Crystal & Case & Method & a$_{iso}$(¹⁴N) [MHz] & Nitrogen-14 anisotropic hyperfine parameter (A∥ − a)/2 [MHz] & ¹⁴N quadrupole coupling constant e²qQ/h [MHz] & Asymmetry parameter η & Site spin magnetisation (Voronoi-cell integration) [electrons] & l = 0 projected spin population in the atom's PAW sphere [electrons] \\
\hline
w-aluminum nitride & B-on-Al substitution adjacent to an O-on-N substitution, charge 0, spin 1/2, about Cs symmetry, nucleus: N with 1 B at 1.59 Å and 3 Al at 1.92 Å, 1.59 Å from the atom with the most spin, mean of 2 alike & hybrid DFT (HSE06) & 12.5 & 2.37 & 1.40 & 0.19 & 0.051 & 0.004 \\